harmonic transition-state theory on rev-vdW-DF2 run on elementary step HCOOH* → HCO* + OH* on the Ru(0001) surface precovered by acetylacetonate (2.5 per nm²), 1.59 nm² cell, acac: acetylacetonate (remark: this method missed its lab check on clean surfaces' barriers; any barrier to entering the layer is left out) finished: log10 of the reactive sticking coefficient at 300 °C, neglecting site blocking by the layer = -0.4